Simulation summary

| Formula | Symmetry | Case | Functional | Result |
|---|---|---|---|---|
| ZB InP | - | Bi dopant on an In site, neutral | r²SCAN | isotropic on-site force constant of Bi 8.6 eV/Å² |
| wurtzite ZnO | - | Bi dopant on a Zn site, charge +1 | r²SCAN | on-site spring constant k_min of bismuth in the most compliant direction 16.6 eV/Å²; Bi self-force constant in the principal direction of intermediate stiffness 18.0 eV/Å²; on-site IFC of Bi (stiffest axis) 18.0 eV/Å² |
| wurtzite GaN | P63mc | Bi on Ga's site, neutral | HSE | on-site spring constant k_min of bismuth in the most compliant direction 18.3 eV/Å²; Bi self-force constant in the principal direction of intermediate stiffness 19.1 eV/Å²; on-site IFC of Bi (stiffest axis) 19.1 eV/Å² |
| 4H-SiC | P63mc | Bi on Si's site, 4H polytype, hexagonal (h) Si site, charge +1 | r²SCAN | on-site spring constant k_min of bismuth in the most compliant direction 27.4 eV/Å²; Bi self-force constant in the principal direction of intermediate stiffness 28.2 eV/Å²; on-site IFC of Bi (stiffest axis) 28.2 eV/Å² |